DFT results

With LDA, we obtain for MgLaNi2Al2 [P-3m1] (on the lattice of MgLaNi2Ga2) a density of states within about 0.2 eV of the Fermi energy of 0.655 states/eV per atom.
With LDA, we obtain for Ti$_3$MoAl$_2$ [P$\bar{3}$m1] (uniaxial strain ε = -1.5% along [0001]) (remark: doubtful: the average over energy may be far from the value at the Fermi level itself, and can even change the other way) a density of states within about 0.2 eV of the Fermi energy of 0.478 states/eV per atom.